First-principles data

orthorhombic Rb4NiSbCl12 (No. 65); r²SCAN+U+rVV10; Curie point 42 K; magnetic transition temperature from mean-field theory (MFT) 90 K; energy width of the spin-wave spectrum 97 meV; quadratic spin-wave dispersion coefficient 126 meV Å²; exchange stiffness parameter 0.11 pJ/m
orthorhombic Ta2FeB2 (No. 71); r²SCAN with spin–orbit coupling; magnetocrystalline anisotropy K 0.93 MJ/m³; magnetocrystalline anisotropy energy 0.32 meV per magnetic atom; magnetocrystalline anisotropy field μ₀H_A 5.5 T; magnetic hardness parameter κ 2.53; upper bound on (BH)_max 36 kJ/m³
AlO1.29N0.14 on a 3C-SiC substrate; r2SCAN meta-GGA (remark: a learned potential made the glass; this method failed its lab check); gate dielectric density 3.122 g/cm3; electronic contribution to the insulator's dielectric constant 2.936
tetragonal Ti2ZnGa (No. 123); r2SCAN meta-GGA; elastic constant C33 197 GPa
orthorhombic silver aluminum oxide, titanium substitutional on aluminum (Ti_Al), atomic chemical potentials pinned by the products of host decomposition; r²SCAN with HSE06 band edges (remark: further charges may be stable); defect formation energy of the +1 charge state for E_F at the valence band edge -0.96 eV; defect formation energy of the 0 charge state for E_F at the valence band edge 1.36 eV
monoclinic Fe3Rh2Ir4 (No. 12); r2SCAN meta-GGA; EFG asymmetry (Rh) 0.27
tetragonal bismuth copper oxyselenide (No. 129), geometry optimized with r2SCAN; G0W0 from HSE06; calculated lowest direct bandgap 1.37 eV
orthorhombic AuAsTe (No. 29); r²SCAN with spin–orbit coupling (remark: The undoped crystal's own electrons and holes change the coefficient by 10 μV/K or more up to 10¹⁸ per cm³ at 600 K and up to 10¹⁹ at 900 K, and the second set's often at heavier doping and lower temperature too. Those values, of which some even have their sign reversed, hang on the gap, and on giving electrons and holes the same relaxation time. r2SCAN usually makes a gap too narrow. HSE06 gives these bands a gap of 0.72 eV); Seebeck coefficient S_a of the undoped material at room temperature 26 μV/K
tetragonal CsEu2Cl5 (No. 140); r²SCAN with spin–orbit coupling; m_orb(Eu) for M ∥ c -0.021 μB; μ_orb of Eu (spins ∥ a) -0.003 μB
monoclinic C13H10N4 (No. 9); r²SCAN+rVV10 shifted to the HSE06 gap; linear absorption coefficient (direct transitions, 589 nm) 1.4 per μm; theoretical maximum power conversion efficiency of a 0.5 μm thick solar cell from direct absorption 15.1 %
Ba4Sn3O10 (I4/mmm), Pm on Ba's site, site 4e at 0 0 0.3, in the growth that favours it most; r²SCAN with HSE06 band edges (remark: further charges may be stable); defect formation energy of the +1 charge state for E_F at the valence band edge -2.18 eV; defect formation energy of the 0 charge state for E_F at the valence band edge 0.93 eV
orthorhombic YCoZn (No. 62); r2SCAN meta-GGA; Curie–Weiss θ 148 K